Calculated properties

| crystal | space group | method | remark | mean electron effective mass [electron masses] |
|---|---|---|---|---|
| YAlO2S | #99 | HSE06 | - | 0.44 |
| In2GaN3 | #164 | GLLB-SC | - | 0.11 |
| RbNaCdSe2 | #119 | mBEEF | - | 0.24 |
| Al2GeS | I-42d | HSE06 | - | 0.32 |
| YIn2Ga2N5 | #44 | HSE06 | - | 0.16 |
| YAlSbAsO8 | #119 | r2SCAN | - | 0.40 |
| GaBP2 | #160 | PBEsol | - | 0.31 |
| CsBaP | #129 | PBEsol | - | 0.31 |
| Ga4PAs2Sb | #82 | r2SCAN | - | 0.07 |
| BaPbHf2O6 | #8 | r2SCAN+rVV10 | - | 0.56 |
| As2S5 | #43 | SCAN+rVV10 | - | 0.81 |
| CaBiBS4 | #12 | r2SCAN | - | 0.46 |
| PbTiTeO6 | P312 | mBJ | - | 1.16 |
| ordered Cs0.2K0.8F | #12 | r2SCAN | - | 0.51 |
| RbIrS2 | #166 | r2SCAN | - | 0.39 |
| ordered Cs0.75Rb0.25Te | #6 | PBEsol | - | 0.92 |
| BeAg2Br4 | I-42m | HSE06 | - | 0.32 |
| Ca2Nb2O7 | #12 | PBEsol | doubtful | 2.37 |
| Hf2SnPtSe8 | P3m1 | r2SCAN | - | 0.47 |
| GaZn2SbSO5 | P1 | LDA | - | 0.16 |
| Sc2Se2Te | #71 | PBEsol | - | 0.41 |
| Fr2Tl3InCl6 | Amm2 | TASK | - | 0.75 |
| Rb2KNa3F6 | C2 | LDA | - | 0.56 |
| Sr2ZrTiN4 | #99 | r2SCAN+SOC | doubtful | 0.35 |
| Ca6TiO8 | #225 | PBEsol | - | 1.30 |
| AgGaSiSe4 | I-4 | WC | - | 0.17 |
| Li2Al2S3Se | #5 | r2SCAN+D3(BJ)-ATM | - | 0.42 |
| In3Ga5P2As6 | #160 | mBEEF | doubtful: the gap is so narrow that the bands may be inverted | 0.03 |
| MgTiTeO6 | P312 | r2SCAN | - | 0.74 |
| PdPtGe2S4Se2 | Cm | LDA | doubtful | 0.45 |
| Ba3BrCl5 | Amm2 | optB88-vdW | - | 0.57 |
| Cs3NbSeTe3 | #160 | AM05 | - | 1.03 |